Simulation summary

| formula | case | functional | remark | Bader atomic charge q(Ir) in the electronic ground state [e] | final-state partial charge on Ir from Bader analysis, including the charge of the core hole [e] |
|---|---|---|---|---|---|
| adsorbate-free Ir(111) | surface Ir atom (bonded to 9 Ir, and to Cu of the adsorbate; level with the adsorbate-free surface's top heavy atom; one of 3 alike) beside the adsorbed product of the step Cu(acac)2 → Cu(acac)* + acac*, surface coverage 0.98 nm⁻² | r2SCAN on r2SCAN+rVV10 geometries | the product may have lower forms | -0.10 | -0.26 |